formula  symmetry  system  theory  remark  NQCC of ¹¹⁵In [MHz]  ∫(ρ↑ − ρ↓) dV over the atom's Voronoi cell [electrons]
bixbyite In2O3  Ia-3  vacancy of In, charge -2, spin 1/2, on the In site with 6 O at a mean 2.19 Å, about C1 symmetry, nucleus: In with 6 O at 2.11 to 2.24 Å, 2.23 Å from the atom with the most spin  DD-PBE0 on HSE06 geometries  this charge is never the stable one  161  -0.006
InGaZnO4 (IGZO)  P2/m, no. 10  nearest-neighbor Li_Zn–H_i pair, Ga and Zn ordered in rows, charge +1, spin 1/2, about C1 symmetry, nucleus: In with 6 O at 2.14 to 2.29 Å and 1 H at 2.41 Å, 4.75 Å from the atom with the most spin  DD-PBE0 on HSE06 geometries  -  200  0.000